- amorphous In-Zn-O with In:Zn = 1:1, Zn atom (bonded to 4 O; 3.28 Å from the defect) at an O vacancy holding one H (charge +1; as H on metal; the missing O was bonded to 1 In and 3 Zn; nearest metals In at 1.8 Å, Zn at 2.1 Å, Zn at 2.3 Å, Zn at 3.1 Å and Zn at 3.3 Å): LAK on r2SCAN geometries (remark: such values missed their lab check; a learned potential made the glass; includes a lasting rearrangement of the glass) QCC C_Q for Zn-67 17.8 MHz
- amorphous Ga-Zn-O with Ga:Zn = 1:5, Zn atom (bonded to 4 O; 2.52 Å from the defect) at interstitial H (charge -1; as a hydroxyl; nearest metals Zn at 2.3 Å, Zn at 2.5 Å, Zn at 2.8 Å, Zn at 3.0 Å and Zn at 3.4 Å): r²SCAN (remark: such values missed their lab check; a learned potential made the glass; metals trap two of the electrons, and in HSE06 such forms are almost never as stable as charge +1; includes a lasting rearrangement of the glass) QCC C_Q for Zn-67 -23.0 MHz, quadrupolar asymmetry parameter ηQ 0.60
- amorphous Ga-Zn oxide (Ga:Zn = 1:2), Zn atom (bonded to 4 O at 1.94 to 2.02 Å), defect-free, quenched sample 3: r2SCAN with semicore states (remark: such values missed their lab check; a learned potential made the glass; the sign means little, as η is near 1) QCC C_Q for Zn-67 -20.3 MHz
- amorphous In-Zn oxide (In:Zn = 1:3), Zn atom (bonded to 4 O; 3.19 Å from the defect) at an O vacancy holding one H (charge +1; as H on metal; the missing O was bonded to 2 In and 2 Zn; nearest metals Zn at 1.9 Å, Zn at 2.2 Å, In at 2.4 Å, In at 2.4 Å and Zn at 3.1 Å): LAK on r2SCAN geometries (remark: such values missed their lab check; a learned potential made the glass) QCC C_Q for Zn-67 22.8 MHz
- amorphous Ga-Zn-O with Ga:Zn = 2:1, Zn atom (bonded to 4 O; 3.45 Å from the defect) at an O vacancy with one H 2.6 Å away (charge -1; as H on metal; the missing O was bonded to 3 Ga; the metals nearest to the vacant site are Ga at 1.4 Å, Ga at 1.6 Å, Ga at 2.2 Å, Ga at 3.4 Å and Zn at 3.4 Å): HSE06 on r2SCAN geometries (remark: such values missed their lab check; a learned potential made the glass; metals trap two of the electrons) QCC C_Q for Zn-67 -19.5 MHz
- amorphous indium gallium zinc oxide with an atomic ratio of In:Ga:Zn = 2:1:2, Zn atom (bonded to 5 O; 3.39 Å from the defect) at an O vacancy holding one H (charge -1; as H on metal; the missing O was bonded to 1 In, 1 Ga and 1 Zn; nearest metals Ga at 1.5 Å, Zn at 1.9 Å, In at 2.0 Å, Zn at 3.4 Å and Zn at 3.7 Å): LAK on r2SCAN geometries (remark: such values missed their lab check; a learned potential made the glass; it may ionize in a larger cell; metals trap two of the electrons, and in HSE06 such forms are almost never as stable as charge +1; the sign means little, as η is near 1) QCC C_Q for Zn-67 -15.7 MHz
- amorphous In-Ga-Zn oxide (In:Ga:Zn = 1:1:2), Zn atom (with a share of the trapped electrons; neighbours O at 1.98, 2.00 and 2.22 Å; nearest metal In at 2.67 Å; 1.42 Å from the defect) at an O vacancy with one H 3.7 Å away (charge -1; as H on metal; the missing O was bonded to 2 Ga and 1 Zn; the metals nearest to the vacant site are Zn at 1.4 Å, In at 1.9 Å, Zn at 2.3 Å, Ga at 3.0 Å and Zn at 3.3 Å): LAK on r2SCAN geometries (remark: such values missed their lab check; a learned potential made the glass; metals trap two of the electrons, and in HSE06 such forms are almost never as stable as charge +1) QCC C_Q for Zn-67 16.8 MHz, quadrupolar asymmetry parameter ηQ 0.61
- amorphous In-Zn-O with In:Zn = 1:2, Zn atom (with a share of the trapped electrons; neighbours O at 1.95, 1.99 and 2.08 Å; nearest metal Zn at 2.48 Å; 1.68 Å from the defect) at an O vacancy (charge 0; the missing O was bonded to 4 Zn; nearest metals Zn at 1.6 Å, Zn at 1.7 Å, Zn at 1.8 Å, Zn at 2.4 Å and Zn at 3.4 Å): HSE06 on r2SCAN geometries (remark: such values missed their lab check; a learned potential made the glass; the sign means little, as η is near 1) QCC C_Q for Zn-67 17.1 MHz, quadrupolar asymmetry parameter ηQ 0.95
- amorphous In-Ga-Zn oxide (In:Ga:Zn = 1:1:4), Zn atom (bonded to 4 O; 3.82 Å from the defect) at an O vacancy holding one H (charge +1; as H on metal; the missing O was bonded to 1 In, 1 Ga and 2 Zn; nearest metals Ga at 1.8 Å, Zn at 2.0 Å, In at 2.5 Å, Zn at 2.6 Å and Ga at 3.2 Å): LAK on r2SCAN geometries (remark: such values missed their lab check; a learned potential made the glass) QCC C_Q for Zn-67 -26.8 MHz
- amorphous indium gallium zinc oxide with an atomic ratio of In:Ga:Zn = 1:4:1, Zn atom (bonded to 5 O; to 4 O without the defect; 2.69 Å from the defect) at interstitial H (charge -1; as a hydroxyl; nearest metals Zn at 2.4 Å, Ga at 2.5 Å, In at 2.6 Å, Zn at 2.7 Å and Zn at 2.7 Å): LAK on r2SCAN geometries (remark: such values missed their lab check; a learned potential made the glass; it may ionize in a larger cell; metals trap two of the electrons, and in HSE06 such forms are almost never as stable as charge +1) QCC C_Q for Zn-67 -8.6 MHz
- amorphous indium gallium zinc oxide with an atomic ratio of In:Ga:Zn = 4:2:3, Zn atom (bonded to 4 O; 3.96 Å from the defect) at an O vacancy with one H 2.7 Å away (charge -1; as H on metal; the missing O was bonded to 1 In, 1 Ga and 1 Zn; the metals nearest to the vacant site are Zn at 1.8 Å, In at 1.8 Å, In at 2.8 Å, In at 2.9 Å and Ga at 3.1 Å): r²SCAN (remark: such values missed their lab check; a learned potential made the glass; metals trap two of the electrons, and in HSE06 such forms are almost never as stable as charge +1) QCC C_Q for Zn-67 15.8 MHz, quadrupolar asymmetry parameter ηQ 0.28
- amorphous In-Ga-Zn oxide (In:Ga:Zn = 2:1:3), Zn atom (bonded to 4 O; 3.09 Å from the defect) at two interstitial H from a split H2 (charge 0; as one H on metal and a hydroxyl; the metals nearest to either H are Zn at 1.7 Å, Zn at 1.8 Å, Zn at 2.2 Å, In at 2.6 Å and In at 2.8 Å): r²SCAN (remark: such values missed their lab check; a learned potential made the glass) QCC C_Q for Zn-67 -19.5 MHz, quadrupolar asymmetry parameter ηQ 0.86
- amorphous Ga-Zn-O with Ga:Zn = 5:1, Zn atom (bonded to 4 O; 3.94 Å from the defect) at interstitial H (charge -1; as a hydroxyl; nearest metals Ga at 2.4 Å, Ga at 2.5 Å, Ga at 2.9 Å, Ga at 3.0 Å and Ga at 3.2 Å): HSE06 on r2SCAN geometries (remark: such values missed their lab check; a learned potential made the glass; metals trap two of the electrons; includes a lasting rearrangement of the glass) QCC C_Q for Zn-67 -27.7 MHz
- amorphous indium gallium zinc oxide with an atomic ratio of In:Ga:Zn = 1:3:6, Zn atom (with a share of the trapped electrons; neighbours O at 1.99, 2.04 and 2.09 Å; nearest metal Ga at 2.36 Å; 4.92 Å from the defect) at interstitial H (charge -1; as a hydroxyl; nearest metals Zn at 2.4 Å, Ga at 2.4 Å, Ga at 2.6 Å, Ga at 2.8 Å and Zn at 3.1 Å): HSE06 on r2SCAN geometries (remark: such values missed their lab check; a learned potential made the glass; metals trap two of the electrons, and in HSE06 such forms are almost never as stable as charge +1) QCC C_Q for Zn-67 31.1 MHz, quadrupolar asymmetry parameter ηQ 0.55
- amorphous In-Zn-O with In:Zn = 1:5, Zn atom (bonded to 4 O; 3.64 Å from the defect) at an O vacancy holding one H (charge -1; as H on metal; the missing O was bonded to 1 In and 3 Zn; nearest metals Zn at 1.7 Å, Zn at 1.9 Å, In at 2.1 Å, Zn at 2.6 Å and Zn at 2.9 Å): LAK on r2SCAN geometries (remark: such values missed their lab check; a learned potential made the glass; it may ionize in a larger cell; metals trap two of the electrons, and in HSE06 such forms are almost never as stable as charge +1) QCC C_Q for Zn-67 28.2 MHz
- amorphous indium gallium zinc oxide with an atomic ratio of In:Ga:Zn = 3:1:2, Zn atom (bonded to 5 O; 3.51 Å from the defect) at interstitial H (charge +1; as a hydroxyl; nearest metals In at 2.5 Å, Ga at 2.5 Å, In at 2.6 Å, In at 2.7 Å and Zn at 2.8 Å): HSE06 on r2SCAN geometries (remark: such values missed their lab check; a learned potential made the glass) QCC C_Q for Zn-67 -16.5 MHz
- amorphous Ga-Zn-O with Ga:Zn = 1:1, Zn atom (bonded to 4 O; 1.84 Å from the defect) at an O vacancy (charge +2; the missing O was bonded to 4 Zn; nearest metals Zn at 1.8 Å, Zn at 2.1 Å, Zn at 2.4 Å, Zn at 2.5 Å and Ga at 3.0 Å): HSE06 on r2SCAN geometries (remark: such values missed their lab check; a learned potential made the glass) QCC C_Q for Zn-67 24.5 MHz
- amorphous indium gallium zinc oxide with an atomic ratio of In:Ga:Zn = 2:3:1, Zn atom (bonded to 4 O at 1.85 to 2.02 Å), quenched, defect-free, sample ID 7: LAK on r2SCAN geometries (remark: such values missed their lab check; a learned potential made the glass) QCC C_Q for Zn-67 -18.7 MHz
- amorphous indium gallium zinc oxide with an atomic ratio of In:Ga:Zn = 3:1:1, Zn atom (bonded to 4 O; to 5 O without the defect; 3.97 Å from the defect) at an O vacancy holding two H (charge +2; as one H on metal and a hydroxyl; the missing O was bonded to 2 In and 1 Ga; nearest metals Ga at 1.7 Å, In at 2.3 Å, In at 2.9 Å, In at 3.3 Å and Zn at 3.4 Å): HSE06 on r2SCAN geometries (remark: such values missed their lab check; a learned potential made the glass; includes a lasting rearrangement of the glass) QCC C_Q for Zn-67 -23.0 MHz
- amorphous indium gallium zinc oxide with an atomic ratio of In:Ga:Zn = 5:1:3, Zn atom (bonded to 4 O; 3.05 Å from the defect) at interstitial H (charge -1; as H on metal; nearest metals Zn at 1.7 Å, Zn at 1.9 Å, In at 2.3 Å, Ga at 2.4 Å and Zn at 3.1 Å): HSE06 on r2SCAN geometries (remark: such values missed their lab check; a learned potential made the glass; usually not the lowest form at this charge) QCC C_Q for Zn-67 -21.4 MHz
- non-crystalline InGaZnO4 formed by cooling at 3 kelvin per picosecond, Zn atom (bonded to 4 O; 3.72 Å from the defect) at an O vacancy holding one H (charge -1; as H on metal; the missing O was bonded to 1 In, 1 Ga and 1 Zn; nearest metals Ga at 1.6 Å, In at 1.9 Å, Zn at 1.9 Å, Ga at 3.2 Å and In at 3.5 Å): HSE06 on r2SCAN geometries (remark: such values missed their lab check; a learned potential made the glass; metals trap two of the electrons, and in HSE06 such forms are almost never as stable as charge +1; includes a lasting rearrangement of the glass) QCC C_Q for Zn-67 -35.5 MHz
- amorphous indium gallium zinc oxide with an atomic ratio of In:Ga:Zn = 1:2:1, Zn atom (neighbours O at 1.94, 1.96 and 2.05 Å; H at 1.66 Å; nearest metal Ga at 2.91 Å; 1.66 Å from the defect) at an O vacancy holding one H (charge +1; as H on metal; the missing O was bonded to 1 In and 2 Zn; nearest metals Zn at 1.9 Å, In at 1.9 Å, Zn at 1.9 Å, Ga at 3.5 Å and Ga at 3.7 Å): HSE06 on r2SCAN geometries (remark: such values missed their lab check; a learned potential made the glass; includes a lasting rearrangement of the glass) QCC C_Q for Zn-67 34.7 MHz, quadrupolar asymmetry parameter ηQ 0.23
- amorphous In-Zn-O with In:Zn = 5:1, Zn atom (bonded to 5 O at 2.03 to 2.20 Å), quenched, defect-free, sample ID 3: r2SCAN with semicore states (remark: such values missed their lab check; a learned potential made the glass) QCC C_Q for Zn-67 19.2 MHz
- amorphous In-Ga-Zn oxide (In:Ga:Zn = 1:3:2), Zn atom (bonded to 5 O; to 4 O without the defect; 3.75 Å from the defect) at interstitial H (charge -1; as H on metal; nearest metals Ga at 1.8 Å, Zn at 1.8 Å, Zn at 2.8 Å, In at 2.9 Å and Ga at 3.1 Å): r²SCAN (remark: such values missed their lab check; a learned potential made the glass; usually not the lowest form at this charge) QCC C_Q for Zn-67 22.8 MHz, quadrupolar asymmetry parameter ηQ 0.15